| Crystal | Symmetry | Case | Functional | Remark | Result |
|---|---|---|---|---|---|
| TiTa3Co8 | #115 | under biaxial strain of -3% in the (001) plane | EAM (force field) | - | energy relative to the unstrained cell 18.90 meV/atom; mean in-plane stress, positive in tension -7.997 GPa |
| ordered In0.75Ga0.25Te | - | isolated sheet, -3% in-plane biaxial strain | GGA-PBE | doubtful | electron affinity 3.91 eV |
| BiSbS3 | #8 | - | PBE+D3(BJ) | - | formation energy -0.37 eV per atom |
| KCrSe2 | #166 | under biaxial strain of +1% in the (0001) plane | PW91 | - | largest spin moment on one atom 3.132 μB |